Within r²SCAN molecular dynamics, the recoil ejection of W from the surface of O/W(110) (2×1), θ = 0.5 ML, threefold-hollow adsorption (outward normal kick of 11.22 eV, W site with 10 W-W and 1 W-O bonds to the surface, 1.20 Å down from the uppermost atom, 1.13 nm² surface cell at 0 K, one trajectory) is found to have a PE gain (t = 16.01 fs) of 1.36 eV, a PE gain (t = 33.68 fs) of 3.18 eV, a PE gain (t = 51.68 fs) of 4.77 eV, a PE gain (t = 72.68 fs) of 5.85 eV, a PE gain (t = 96.68 fs) of 7.23 eV and a PE gain (t = 123.68 fs) of 8.50 eV.

Hf$_{0.5}$Zr$_{0.5}$O$_2$ (polar orthorhombic, Pca2_1) co-doped with La on 12.5% and Ti on 6.25% of cation sites, with charge-compensating vacancies on 3.12% of the O sublattice (stress-free, one Hf$_{13}$Zr$_{13}$La$_4$Ti$_2$O$_{62}$ SQS, monodomain, 1 = long axis, 3 = polarization direction with fluorite as the nonpolar reference) was studied in DFT (PBEsol) (remark: not checked against measurements; functionals disagree widely), where its 33 component of the piezoelectric strain tensor d equals 0.0 pm/V and its effective piezoelectric coefficient d33,f of a clamped film along c equals -0.04 pm/V.

Within LAK ΔSCF on r²SCAN geometries, an In atom (neighbours O at 2.08, 2.08, 2.12, 2.13 and 2.34 Å; nearest metal In at 2.94 Å; 2.32 Å from the defect) at an O vacancy (charge +2; the missing O was bonded to 3 In; nearest metals In at 2.3 Å, In at 2.4 Å, In at 2.8 Å, In at 3.6 Å and In at 3.6 Å) in amorphous 4:1:1 indium-gallium-zinc oxide (remark: not checked against measurements; a learned potential made the glass; includes a lasting rearrangement of the glass; without the cell's charged background, about 0.2 eV higher per unit of positive charge) is found to have a ΔE$_B$(In 3d) with respect to the pristine-film In average of 0.52 eV.

A defect pair of a Hf substitutional on Al and a missing O atom in sapphire (alumina) (charge +1, atom: Hf with 5 O at 1.99 to 2.27 Å, part of the defect) was studied in r²SCAN ΔSCF (remark: such values missed their lab check, which had only other elements; the frozen core may make Hf's shifts 10 to 20% too large), where its Hf 4f BE shift referenced to the hafnium-on-aluminum defect with charge +1 equals -0.25 eV, its initial-state contribution to the Hf 4f core-level shift relative to substitutional Hf on the Al site in charge state +1 equals 0.19 eV and its Hf 4f XPS shift due to final-state effects (referenced to hafnium substituting for aluminum in the +1 charge state) equals -0.44 eV.

O-site N with added H close to the a-Al$_2$O$_3$/a-InGa$_3$Zn$_2$O$_8$ interface (2.5 Å deep in a-InGa$_3$Zn$_2$O$_8$, measured from interface 1) was studied in DFT (r2SCAN) (remark: one site in one model; includes a wider rearrangement of the stack; an unsure charge correction; the passivant doesn't stay bonded at the defect; not checked against measurements), where its binding energy of H relative to a free H atom (positive if bound), charge state +5 before and after binding equals 3.59 eV, its binding energy of H relative to a free H atom (positive if bound), charge state +4 before and after binding equals 4.52 eV, its binding energy of H relative to a free H atom (positive if bound), charge state +3 before and after binding equals 4.03 eV, its binding energy of H relative to a free H atom (positive if bound), charge state +2 before and after binding equals 3.52 eV, its E$_{bind}$ of H (isolated-atom reference, positive = stable against loss of the atom), E$_F$ at the amorphous InGa$_3$Zn$_2$O$_8$ VBM equals 4.61 eV and its detachment energy of hydrogen as a free atom when the Fermi level lies at midgap of amorphous InGa$_3$Zn$_2$O$_8$ equals 3.76 eV.

Os migration by the vacancy mechanism in V2N in P-31m (on V's site, paired with a vacancy of V) was studied in optB86b-vdW on r²SCAN geometries (remark: not checked against measurements; activation energies built on it missed their lab check), where its E$_m$ in the (001) plane equals 2.91 eV, its upper bound on the migration barrier for three-dimensional diffusion equals 4.04 eV and its E$_{saddle}$,max (solute hops) − E$_{min}$ (solute–vacancy pair) equals 2.91 eV.

Within LC-ωPBE-D3(BJ)/SMD//B3LYP-D4, WO$_2$(OH)–OWO$_2$OH + H$_3$O⁺(aq) (W–O acid hydrolysis, WO$_3$ cluster model) (1 additional explicit water molecule(s), etchant 1 mol/L, hydrolysis pathway) (remark: this method missed its lab check; includes the metal's uptake of water; the metal may hold too few waters; with so few waters the separated reactants lie too high, so the etchant seems too reactive; forms with a further bridge, which can be much lower, were left out) is found to have a complexation free energy at 25 °C (reactant complex minus separated reactants) of 2.7 kJ/mol and a ΔG of the product complex vs. separated reactants (25 °C) of 41.9 kJ/mol.

Within DFT (r2SCAN), O migration by the interstitial mechanism in HfB2 in P6/mmm (at the highest saddle for diffusion in three dimensions, O next to 2 B) is found to have a nearest O–B separation of 1.42 Å, an O offset from the nearest ideal B position of 1.10 Å and an O hop length of 1.14 Å.

Within a collision-limit estimate on PBE0-D3(BJ), the gas-phase reaction Hf(NMe2)(OMe)3 → Hf(OMe)3 + NMe2 (remark: not checked against measurements) is found to have a log10 of the upper-bound first-order rate constant (s⁻¹) in the high-pressure limit at 200 °C of -19.9, a log10 of the upper-bound first-order rate constant (s⁻¹) in the high-pressure limit at 300 °C of -13.1 and a log10 of the upper-bound first-order rate constant (s⁻¹) in the high-pressure limit at 400 °C of -8.2.

Within harmonic transition-state theory on rev-vdW-DF2, I atom transfer from adsorbed MoI$_4$ to the Si-terminated Mo$_5$Si$_3$(110) surface, leaving MoI$_3$* (remark: this method missed its lab check on barriers; it probably has a faster way to split; only an estimate, as no saddle converged) is found to have a log10 of the rate constant of the forward reaction in s⁻¹ at 200 °C of 8.6, a log10 of the rate constant of the forward reaction in s⁻¹ at 300 °C of 9.3, a log10 of the rate constant of the forward reaction in s⁻¹ at 400 °C of 9.7, a log10 k$_b$ (s⁻¹ per site, unit coverages) at 300 °C of -11.0 and a log10 γ at 300 °C, γ = reaction probability per gas-surface collision of 0.0.

Within r²SCAN molecular dynamics, the Sb knock-on in Sb$_2$Te$_3$ (antimony telluride) (tetradymite, 6 Te neighbours, 140 atoms, 0 K, r2SCAN+rVV10 lattice, kick direction [-0.84 1 -0.16 -0.28], 14° off the nearest bond, impact parameter 0.8 Å at the Te atom 3.1 Å downstream) (remark: not checked against measurements; from the kinematics of one head-on collision with a free atom) is found to have a kinematic threshold energy E$_{th}$ of incident Xe ions for any lasting lattice damage of 10.4 eV and a minimum incident electron energy to transfer the threshold displacement energy (any surviving defect) of 411 keV.

interstitial O near the interface of SiO2 on Si0.75Ge0.25(001) strained to Si (0.1 Å into the Si0.75Ge0.25 from interface 1, bonded to 2 Si at charge 0, bonded to 2 Si at charge -2) was studied in TASK (remark: one site in one model; shallow levels aren't counted), where its q (E$_{VBM}$ ≤ E$_F$ ≤ E$_{CBM}$, Si$_{0.75}$Ge$_{0.25}$) equals 0.00 e.

an O vacancy with added H near the interface of amorphous Al$_2$O$_3$ on ZnO(11$\bar{2}$0) (0.5 Å deep in a-Al$_2$O$_3$, measured from interface 1) was studied in hybrid DFT (HSE06) (remark: one site in one model; shallow levels aren't counted; the passivant doesn't stay bonded at the defect; its depth differs with its charge), where its q (E$_{VBM}$ ≤ E$_F$ ≤ E$_{CBM}$, ZnO) equals 3 e.

Within PBEsol on HSE06 geometries, an O vacancy with 2 N in place of 2 O beside it (charge +3; spin moment 1 μB; 0.5 Å into the amorphous Al2O3 from the interface; nearest its centre are N at 0.7 Å, N at 1.1 Å and Al at 2.0 Å) in a stack of amorphous Al2O3 on amorphous InGaZnO4 (remark: atoms' shifts narrowly missed their lab check; one small model of the interface; includes a wider rearrangement of the stack; an unsure alignment; atoms move off their sites) is found to have an initial-state contribution to the defect-induced O 1s binding-energy shift of an atom 3.5 Å from the defect's center of 0.60 eV, an initial-state contribution to the defect-induced In 3d binding-energy shift of an atom 3.5 Å from the defect's center of 0.69 eV, an initial-state contribution to the defect-induced O 1s binding-energy shift of an atom 3.6 Å from the defect's center of 0.46 eV, a defect-induced O 1s XPS binding energy shift in the initial-state approximation for the one atom of the lower-valued of 2 types located 3.7 Å from the center of the defect of 0.14 eV, an initial-state O 1s core-level shift (CLS) in binding energy due to the defect for a single atom at 3.7 Å from its centre (higher in value of 2 inequivalent sites there) of 0.58 eV and an initial-state contribution to the defect-induced O 1s binding-energy shift of an atom 4.1 Å from the defect's center of 0.41 eV.

Within r²SCAN+rVV10, hydroxylated monoclinic ZrO2(001), with 7.5 bridging OH per nm², after adsorbing 3.7 HF per nm² (1.07 nm² cell) (remark: from a provisional projection) is found to have a ⟨ICOHP⟩ of intact Zr–O back bonds, before modification, surface Zr sites taking up 1 added F of -4.60 eV and a mean ICOHP per intact Zr–O back bond in the modified surface, surface Zr carrying 1 added F of -3.90 eV.

Within r²SCAN+rVV10//rev-vdW-DF2, the reaction Si2H6* + Cl* → SiH3SiH2* + HCl* on Ni/Si-terminated NiSi(010) (axes b < a < c) (remark: the same calculation in rev-vdW-DF2 missed its lab check; an adsorbate has partly split; the barrier may be far too high, as the path may not begin at the reactant's lowest pose) is found to have an E$_{TS}$ − E$_{IS}$, with the reactants adsorbed separately as the initial state of 1.33 eV.

Within detailed balance with unit sticking on optB88-vdW//rev-vdW-DF2, CH$_2$CF$_2$ on the (100) surface of rhodium (remark: the same calculation in rev-vdW-DF2 missed its lab check on binding energies) is found to have a log10 k$_{des}$(200 °C) in s⁻¹ of 2.2, a log10 k$_{des}$(300 °C) in s⁻¹ of 4.7 and a log10 k$_{des}$(400 °C) in s⁻¹ of 6.4.

Within optB88-vdW//rev-vdW-DF2, Al(C$_2$H$_5$)$_3$ adsorbed on Al-terminated γ-TiAl(110) precovered with 6.6 I per nm² (cell cross-section 1.37 nm^2) (remark: the same calculation in rev-vdW-DF2 missed its lab check on clean surfaces; the surface itself rearranges; may include a further rebuilding of the surface) is found to have an adsorption energy E$_{ads}$ (negative = bound) of -0.93 eV.

Within r²SCAN+rVV10 on rev-vdW-DF2 geometries, an ordered monolayer of the phosphonic acid C6H7O3P (R-PO(OH)2 → RPO3H* + ½ H2, R = phenyl) on bare θ-TaN(0001), ending in Ta (remark: not checked against measurements; the uncoated surface has a lower, rebuilt form; a small difference, which magnifies errors; at one density or more, a packing with broken molecules is lower, so the layer may not last; at one density or more, not every molecule is bonded to the surface; at one density or more, a ring has leant over, and binds through its carbons; at one density or more, a proton has passed between the heads, so the equation gives their average form) is found to have a differential reaction energy per molecule from 3.84 to 4.48 molecules/nm² (negative = favorable) of -2.2 eV.

Within HSE06 on r²SCAN geometries, an O atom (bonded to 1 In and 3 Zn; 2.63 Å from the defect) at interstitial H (charge +1; as a hydroxyl; nearest metals Zn at 2.4 Å, Zn at 2.5 Å, Zn at 2.6 Å, Zn at 2.7 Å and In at 2.7 Å) in amorphous In-Zn oxide (In:Zn = 1:2) (remark: such values missed their lab check; a learned potential made the glass) is found to have a ¹⁷O NMR quadrupolar coupling parameter C_Q of 5.17 MHz.

thermal MoSi2 ALD on Si-terminated hexagonal MoSi2(10-11) using a Mo(CO)6/Si3H8 pulse sequence (doses: 10 Pa for 2 s then 100 Pa for 10 s, with 5 s purges) was studied in a mean-field microkinetic model on rev-vdW-DF2 (worse than guessing on published processes) (remark: this model missed its lab check; the model has no sink for the precursor's carbon, so any that stays limits growth; no growth of MoSi2; that may be false, as this functional puts deposition too far uphill), where its net GPC (Mo, 400 °C) equals 0.00 atoms/nm² and its net GPC (Si, 400 °C) equals 0.00 atoms/nm².

a freestanding Hf$_{0.5}$Zr$_{0.5}$O$_2$ membrane with (101) faces and 8 cation layers, derived from the polar oIII polymorph (Pca2_1) (c-axis polarization, alternating hafnium and zirconium planes, HF uptake of 1 per 37 Å² per side) was studied in HSE06 on r²SCAN+rVV10 geometries (remark: not checked against measurements; it may have no barrier to the lower form; sensitive to the arrangement of H; only metastable; the k-mesh can miss a band edge), where its IE (positive polar face) equals 6.63 eV, its ionization energy of the negative polar surface equals 9.01 eV, its E$_{ea}$ (positively polarised face) equals 2.20 eV, its P− surface electron affinity equals 4.58 eV and its calculated band gap (counting any surface states) equals 4.42 eV.

the reaction CH2CH* → CH2C* + H* on Si/Ti-terminated Ti5Si3(0001) was studied in harmonic transition-state theory on optB88-vdW//rev-vdW-DF2 (remark: the same calculation in rev-vdW-DF2 missed its lab check on barriers; the program warned about an electronic state; an adsorbed atom has sunk below the surface), where its log10 k$_b$ (s⁻¹ per site, unit coverages) at 300 °C equals -1.5.

Within HSE06 on r²SCAN geometries, an O atom (bonded to 1 In and 2 Ga; 2.76 Å from the defect) at an O vacancy (charge 0; the missing O was bonded to 3 Ga; nearest metals Ga at 1.6 Å, Ga at 2.5 Å, Zn at 2.6 Å, Ga at 2.6 Å and Ga at 3.3 Å) in amorphous 1:3:2 indium-gallium-zinc oxide (remark: such values missed their lab check; a learned potential made the glass) is found to have a ¹⁷O NMR quadrupolar coupling parameter C_Q of 4.82 MHz.

Within r²SCAN with semicore states, an O atom (bonded to 3 In and 1 Ga at 1.88 to 2.35 Å) in amorphous In-Ga-Zn oxide (In:Ga:Zn = 3:2:1) (defect-free, quenched sample 6) (remark: such values missed their lab check; a learned potential made the glass) is found to have a ¹⁷O NMR quadrupolar coupling parameter C_Q of 2.72 MHz.

Within r²SCAN + Kubo-Greenwood on PBEsol geometries, non-crystalline Ta$_{48}$N$_{12}$O$_{40}$ (melt-quenched, static structure) (remark: this method missed its lab check on glasses; the true value may be far higher, owing to localization; not fully relaxed; a learned potential made the glass) is found to have a zero-temperature resistivity of 647 uOhm cm.

An ordered monolayer of the carboxylic acid C13H10O2 (R-COOH → RCOO* + H*, R = biphenyl-4-yl, H* on a surface anion) on unfunctionalized AlN(10$\bar{1}$0) (coverage 3.24 molecules nm⁻², 1 per surface cell) was studied in r²SCAN+rVV10 on rev-vdW-DF2 geometries (remark: this kind of calculation missed its lab check; such changes were mostly too negative), where its coating-induced vacuum level shift without band bending equals -1.84 eV.

gaseous RhBr(CO) (name: bromo(carbonyl)rhodium) was studied in G0W0@ωB97X-D3(BJ)//ωB97X-D3(BJ) (remark: not checked against measurements), where its BE of occupied level 13 (levels counted from the highest, degeneracies grouped) equals 22.6 eV and its BE of occupied level 14 (levels counted from the highest, degeneracies grouped) equals 36.2 eV.

Within LAK on r²SCAN geometries, an In atom (bonded to 6 O; 2.82 Å from the defect) at interstitial H (charge +1; as a hydroxyl; nearest metals In at 2.5 Å, In at 2.7 Å, In at 2.7 Å, In at 2.8 Å and In at 2.9 Å) in a-In-Ga-O (cation ratio In:Ga = 2:1) (remark: such values missed their lab check, which had only other elements; a learned potential made the glass) is found to have a ¹¹⁵In quadrupolar coupling constant C_Q of 200 MHz.

The reaction Al-N + H2 → Al-H + H-N of one molecule with one Al-N bond in glassy Al$_3$O$_3$N (scissile bond 1.92 Å, one site picked for a low-lying TS, Al reaction center bound to 1 O and 3 N, departing N bound to 4 Al at 101°, 106° and 133° from the scissile bond) was studied in rev-vdW-DF2 on r²SCAN+rVV10 geometries (remark: barely checked against measurements; a learned potential made the glass; other bonds change too; probably about 0.2 eV too low, to judge by coupled cluster on molecules; the search is unsure in glasses with a metal), where its transition-state energy relative to the gas-phase molecule and pristine glass equals 1.52 eV and its E$_a$ (from the molecule's lowest state next to the bond) equals 0.79 eV.

Within r²SCAN+rVV10, a shorted capacitor of polar (Pca21) Hf0.5Zr0.5O2 (001) between Pd(110) electrodes (8 cation planes thick, ordered alloy, fcc Pd strained to fit the film, abrupt single-domain model, polarization counted from cubic fluorite, polarized from bottom to top, with one O moved from the film's outermost layer into the electrode at the top interface, one per 79 Å², neutral cell, planes counted from the interface that the polarization points away from) (remark: not checked against measurements; an electrode reconstructed; the defect may be spread over several sites) is found to have a ΔE$_{band}$ relative to E$_F$ at cation plane no. 7 (defective − defect-free) of -0.54 eV and a ΔE$_{band}$ relative to E$_F$ at cation plane no. 8 (defective − defect-free) of -0.40 eV.

An O atom (bonded to 4 In; 2.79 Å from the defect) at an O vacancy with one H 2.5 Å away (charge -1; as H on metal; the missing O was bonded to 3 In; the metals nearest to the vacant site are In at 1.7 Å, In at 2.0 Å, In at 2.5 Å, In at 3.3 Å and In at 4.0 Å) in non-crystalline In$_2$O$_3$ was studied in LAK on r²SCAN geometries (remark: such values missed their lab check; a learned potential made the glass; it may ionize in a larger cell; metals trap two of the electrons, and in HSE06 such forms are almost never as stable as charge +1), where its ¹⁷O NMR quadrupolar coupling parameter C_Q equals -1.80 MHz.